Sn₄SiGeP₈ (space group Pm) by DFT (PBE) => E_form 0.19 eV/atom